When Mg2CdHgSSe3 (space group Amm2) is calculated with PBEsol, the mean electron effective mass is 0.12 m_e.
When Sr6Bi3I2Br (space group C2/m) is calculated with WC, the mean electron effective mass is 0.15 m_e.
We ran r2SCAN+D4 on MgK$_2$BrClI$_2$ (space group Immm, No. 71) and found that its mean electron effective mass is 0.44 m_e.
We ran r2SCAN+rVV10 on BTeF (space group P3m1, No. 156) (remark: doubtful) and found that its mean electron effective mass is 0.36 m_e.
We ran TASK on Cs$_2$SiCl$_6$ (space group Fm-3m, No. 225) and found that its mean electron effective mass is 0.93 m_e.
We ran TASK on Y2LuAlO6 (space group R-3) and found that its mean electron effective mass is 0.75 m_e.
When IrCdLiH$_6$ (space group F-43m, No. 216) is calculated with N12, the mean electron effective mass is 0.56 m_e.
When NaPS2 (space group C2/c) is calculated with AM05, the mean electron effective mass is 0.45 m_e.
We ran TASK on TiIrZnAl (space group F-43m) and found that its mean electron effective mass is 1.18 m_e.
When BiAg$_2$KCl$_6$ (space group R-3, No. 148) is calculated with PBEsol, the mean electron effective mass is 0.86 m_e.
We ran r2SCAN+D3(BJ) on GaInTe$_2$S (space group Cm, No. 8) and found that its mean electron effective mass is 0.17 m_e.
We ran r2SCAN on NbRb$_3$Se$_4$ (space group I-43m, No. 217) and found that its mean electron effective mass is 0.99 m_e.